According to r2SCAN+rVV10 on r2SCAN geometries, one impact of a neutral 50 eV Ar atom on clean Si(100)-p(2×2) asymmetric-dimer surface after addition of 13.5 F/nm² (incident at 30° from the normal, on a line that passes 1.53 Å from F 1.0 Å above the top and 1.74 Å from F 0.9 Å above the top, slab at 0 K, at the moment of the greatest force on the projectile) (remark: not checked against measurements; one trajectory, not a mean) has a system potential energy measured from that of the unperturbed target and the free projectile of 17.80 eV.